1. Sc₂Ir₅GaB₂ [P4/mbm, tetragonal]: r2SCAN mean interband ε2 from 800 to 2500 nm 19
2. CaMg₂Au₈ [C2/m, monoclinic]: r2SCAN mean interband ε2 from 800 to 2500 nm 49
3. Zr₂In₅ [P4/mbm, tetragonal]: r2SCAN mean interband ε2 from 800 to 2500 nm 37
4. CuAgAu₄Zn₂ [R-3m, rhombohedral]: r2SCAN mean interband ε2 from 800 to 2500 nm 24
5. Pd₈Zn₂Si [Immm, orthorhombic]: r2SCAN mean interband ε2 from 800 to 2500 nm 40
6. Sr₂Ni₂GeN [Immm, orthorhombic]: r2SCAN mean interband ε2 from 800 to 2500 nm 14
7. TaRhAu [Imm2]: r2SCAN mean interband ε2 from 800 to 2500 nm 20
8. NiAu₂Zn [P4mm, tetragonal]: r2SCAN mean interband ε2 from 800 to 2500 nm 30
9. Pt₄Cu₂In₂B [I4/mmm, tetragonal]: r2SCAN mean interband ε2 from 800 to 2500 nm 23
10. Mg₇Bi₃N₂ [Cmmm, orthorhombic]: r2SCAN+rVV10 mean interband ε2 from 800 to 2500 nm 5.6
11. MgRh₂Sn₂ [P4/mbm, tetragonal]: r2SCAN mean interband ε2 from 800 to 2500 nm 29
12. ZrGe₂ [Cmcm, orthorhombic]: r2SCAN mean interband ε2 from 800 to 2500 nm 34